Calculated properties

When hexagonal IrRe3 (space group P63/mmc, #194) is calculated with r2SCAN meta-GGA, the formation energy is -0.2 eV per atom. When monoclinic Zn3Hg3Se4S2 (space group C2, #5) is calculated with r2SCAN+rVV10, the formation energy is -0.5 eV per atom. When orthorhombic In2AgZr5 (space group Cmmm, #65) is calculated with r2SCAN meta-GGA, the formation energy is -0.2 eV per atom. When Ti4AgGa7Al4 (space group P-42m) is calculated with r2SCAN meta-GGA, the formation energy is -0.4 eV per atom. When hexagonal MoTiC2 (space group P-6m2, #187) is calculated with r2SCAN meta-GGA, the formation energy is -0.4 eV per atom. When Ni6Hg2Cd2Zn3Al2 (space group Cmmm) is calculated with r2SCAN meta-GGA, the formation energy is -0.3 eV per atom. We ran r2SCAN+U on pyrochlore yttrium hafnate and found that its formation energy is -3.9 eV per atom. When orthorhombic AlNi2NaO6 (space group Pnma, #62) is calculated with r2SCAN+U+rVV10, the formation energy is -1.6 eV per atom. We ran r2SCAN+U on monoclinic FeBaSi3O9 (space group Cc, #9) and found that its formation energy is -2.8 eV per atom. We ran r2SCAN meta-GGA on ScReRu2Si4 (space group P-1) and found that its formation energy is -0.6 eV per atom. We ran r2SCAN+U+rVV10 on monoclinic CuPdN4O12 (space group P21, #4) and found that its formation energy is -0.4 eV per atom. We ran r2SCAN meta-GGA on tetragonal Mn5GeB2 (space group I4/mcm, #140) and found that its formation energy is -0.3 eV per atom. We ran r2SCAN meta-GGA on Ti3C (space group P-6m2) (no spin) and found that its formation energy is -0.5 eV per atom. When TiVO4 (space group C2/m) is calculated with r2SCAN meta-GGA, the formation energy is -3.0 eV per atom. When Au2SnWO6 (space group C2) is calculated with r2SCAN meta-GGA, the formation energy is -1.3 eV per atom. When tetragonal HfScCN (space group P4/nmm, #129) is calculated with r2SCAN meta-GGA, the formation energy is -1.6 eV per atom.